Computed values

## intermetallic CoCuAl (#107)
MACE-MPA-0 (machine-learned potential) results
G_Hill: 64.18 GPa
isotropic Young's modulus in the Voigt–Reuss–Hill (VRH) scheme: 168.7 GPa
C11: 188.3 GPa
C12: 135.7 GPa
C13: 131.5 GPa
C33: 184.8 GPa

## intermetallic Al12Ag3Au (#229)
EAM (force field) results
G_Hill: 26.20 GPa
isotropic Young's modulus in the Voigt–Reuss–Hill (VRH) scheme: 71.91 GPa
maximum zone-centre vibrational frequency of the computational cell: 270.3 1/cm
Poisson's ratio (Voigt–Reuss–Hill average): 0.372
longitudinal sound velocity v_l (polycrystalline): 4.962 km/s
polycrystalline transverse sound velocity: 2.237 km/s

## AlInGa8Sb10 (Pm)
PET-OMat-S (machine-learned potential) results
G_Hill: 27.04 GPa
isotropic Young's modulus in the Voigt–Reuss–Hill (VRH) scheme: 67.05 GPa
maximum zone-centre vibrational frequency of the computational cell: 300.8 1/cm
mixing enthalpy with respect to R3m InGa4Sb5 and R3m AlGa4Sb5: -0.345 meV per atom

## indium aluminum sulfide InAlS3 (#155)
PET-OMAD-S (machine-learned potential) results
G_Hill: 35.87 GPa
isotropic Young's modulus in the Voigt–Reuss–Hill (VRH) scheme: 94.86 GPa
C11: 146.8 GPa
C12: 73.39 GPa
C13: 55.71 GPa
C33: 139.4 GPa

## ordered Ga0.6Al0.4As0.2Sb0.8 (#44)
PBEsol+D3 results
G_Hill: 32.13 GPa
isotropic Young's modulus in the Voigt–Reuss–Hill (VRH) scheme: 81.35 GPa
Poisson's ratio (Voigt–Reuss–Hill average): 0.266
calculated Vickers hardness (empirical relation): 4.852 GPa

## intermetallic Pt2Pd3 (#12)
MACE-MPA-0 (machine-learned potential) results
G_Hill: 57.20 GPa
isotropic Young's modulus in the Voigt–Reuss–Hill (VRH) scheme: 155.9 GPa

## hafnium niobium carbide Hf3Nb5C8 (#38)
PET-MAD-S 1.6 (machine-learned potential) results
G_Hill: 182.1 GPa
isotropic Young's modulus in the Voigt–Reuss–Hill (VRH) scheme: 444.1 GPa
maximum zone-centre vibrational frequency of the computational cell: 659.2 1/cm
Poisson's ratio (Voigt–Reuss–Hill average): 0.220
longitudinal sound velocity v_l (polycrystalline): 7.193 km/s
polycrystalline transverse sound velocity: 4.312 km/s

## intermetallic AgCu (#166)
PET-OMAD-S (machine-learned potential) results
G_Hill: 41.45 GPa
isotropic Young's modulus in the Voigt–Reuss–Hill (VRH) scheme: 112.6 GPa
C11: 200.6 GPa
C12: 104.0 GPa
C13: 92.02 GPa
C33: 209.6 GPa

## CN2Nb2Ta (#71)
PET-OMat-S (machine-learned potential) results
G_Hill: 123.3 GPa
isotropic Young's modulus in the Voigt–Reuss–Hill (VRH) scheme: 322.1 GPa
Poisson's ratio (Voigt–Reuss–Hill average): 0.306
longitudinal sound velocity v_l (polycrystalline): 6.632 km/s
polycrystalline transverse sound velocity: 3.505 km/s
θ_D from the mean sound velocity: 521.1 K

## SnSi2Ge3 (P3m1)
DFT-PBEsol results
G_Hill: 44.76 GPa
isotropic Young's modulus in the Voigt–Reuss–Hill (VRH) scheme: 110.3 GPa
C11: 132.8 GPa
C12: 39.06 GPa
C13: 32.32 GPa
C33: 146.5 GPa

## ordered Mg0.5Zn0.5In2O4 (#216)
MACE-MPA-0 (machine-learned potential) results
G_Hill: 55.33 GPa
isotropic Young's modulus in the Voigt–Reuss–Hill (VRH) scheme: 145.3 GPa
C11: 183.8 GPa
C12: 102.8 GPa
C44: 68.17 GPa
Poisson's ratio (Voigt–Reuss–Hill average): 0.313

## CHfOZr (#160)
MACE-MPA-0 (machine-learned potential) results
G_Hill: 104.4 GPa
isotropic Young's modulus in the Voigt–Reuss–Hill (VRH) scheme: 269.6 GPa
C11: 367.9 GPa
C12: 149.4 GPa
C13: 129.6 GPa
C33: 386.9 GPa

## ordered Hf0.5Ti1.5N (#38)
PET-OMAD-S (machine-learned potential) results
G_Hill: 122.5 GPa
isotropic Young's modulus in the Voigt–Reuss–Hill (VRH) scheme: 303.5 GPa
Poisson's ratio (Voigt–Reuss–Hill average): 0.239
longitudinal sound velocity v_l (polycrystalline): 6.867 km/s
polycrystalline transverse sound velocity: 4.023 km/s
θ_D from the mean sound velocity: 567.7 K

## niobium zirconium nitride Nb3Zr2N5 (#12)
SevenNet-0 (machine-learned potential) results
G_Hill: 80.21 GPa
isotropic Young's modulus in the Voigt–Reuss–Hill (VRH) scheme: 219.4 GPa
maximum zone-centre vibrational frequency of the computational cell: 490.1 1/cm
Poisson's ratio (Voigt–Reuss–Hill average): 0.367
longitudinal sound velocity v_l (polycrystalline): 7.088 km/s
polycrystalline transverse sound velocity: 3.245 km/s

## MgZn3Cl8 (P1)
SevenNet-l3i5 (machine-learned potential) results
G_Hill: 3.85 GPa
isotropic Young's modulus in the Voigt–Reuss–Hill (VRH) scheme: 9.01 GPa
maximum zone-centre vibrational frequency of the computational cell: 342.9 1/cm
mixing enthalpy with respect to Pna21 ZnCl2 and Pna21 MgCl2: 1.400 meV per atom
Poisson's ratio (Voigt–Reuss–Hill average): 0.169
longitudinal sound velocity v_l (polycrystalline): 2.060 km/s

## In3GaSc2N6 (Cm)
PET-OMAD-S (machine-learned potential) results
G_Hill: 51.49 GPa
isotropic Young's modulus in the Voigt–Reuss–Hill (VRH) scheme: 137.8 GPa
maximum zone-centre vibrational frequency of the computational cell: 626.9 1/cm

## Al2GaSSe2 (#8)
PET-OMat-S+D3(BJ) (machine-learned potential) results
G_Hill: 19.10 GPa
isotropic Young's modulus in the Voigt–Reuss–Hill (VRH) scheme: 47.68 GPa
maximum zone-centre vibrational frequency of the computational cell: 463.2 1/cm

## MgZnAl4S8 (F-43m)
MACE-MPA-0 (machine-learned potential) results
G_Hill: 40.43 GPa
isotropic Young's modulus in the Voigt–Reuss–Hill (VRH) scheme: 105.6 GPa
maximum zone-centre vibrational frequency of the computational cell: 412.1 1/cm
Poisson's ratio (Voigt–Reuss–Hill average): 0.306
longitudinal sound velocity v_l (polycrystalline): 7.089 km/s
polycrystalline transverse sound velocity: 3.751 km/s

## SiGe3 (P-4m2)
PET-OMat-S (machine-learned potential) results
G_Hill: 48.21 GPa
isotropic Young's modulus in the Voigt–Reuss–Hill (VRH) scheme: 115.6 GPa
alloy formation energy referenced to the Fd-3m phases of silicon and germanium: 17.08 meV per atom
Poisson's ratio (Voigt–Reuss–Hill average): 0.199
longitudinal sound velocity v_l (polycrystalline): 5.358 km/s
polycrystalline transverse sound velocity: 3.286 km/s

## ordered Hf0.5Ti0.5Cl4 (#3)
PET-OMat-S+D3(BJ) (machine-learned potential) results
G_Hill: 6.20 GPa
isotropic Young's modulus in the Voigt–Reuss–Hill (VRH) scheme: 15.92 GPa
maximum zone-centre vibrational frequency of the computational cell: 444.2 1/cm
mixing enthalpy with respect to P2/c HfCl4 and P2/c TiCl4: -0.707 meV per atom

## intermetallic CoCu2 (#12)
MACE-MPA-0 (machine-learned potential) results
G_Hill: 64.74 GPa
isotropic Young's modulus in the Voigt–Reuss–Hill (VRH) scheme: 169.6 GPa
Poisson's ratio (Voigt–Reuss–Hill average): 0.310
longitudinal sound velocity v_l (polycrystalline): 5.159 km/s
polycrystalline transverse sound velocity: 2.708 km/s
θ_D from the mean sound velocity: 397.6 K

## O3SiZn (#12)
DFT-PBEsol results
G_Hill: 63.65 GPa
isotropic Young's modulus in the Voigt–Reuss–Hill (VRH) scheme: 170.8 GPa

## ordered Hf0.25Zr0.25Ti0.5Si2 (#8)
SevenNet-0 (machine-learned potential) results
G_Hill: 45.62 GPa
isotropic Young's modulus in the Voigt–Reuss–Hill (VRH) scheme: 122.6 GPa
maximum zone-centre vibrational frequency of the computational cell: 370.7 1/cm
mixing enthalpy with respect to Amm2 HfTiSi4 and Amm2 ZrTiSi4: -0.331 meV per atom

## Ta2Nb4O15 (Cm)
MACE-MPA-0 (machine-learned potential) results
G_Hill: 30.84 GPa
isotropic Young's modulus in the Voigt–Reuss–Hill (VRH) scheme: 83.76 GPa
maximum zone-centre vibrational frequency of the computational cell: 871.6 1/cm
mixing enthalpy with respect to Cm Ta2O5 and Cm Nb2O5: -6.237 meV per atom
Poisson's ratio (Voigt–Reuss–Hill average): 0.358
longitudinal sound velocity v_l (polycrystalline): 4.930 km/s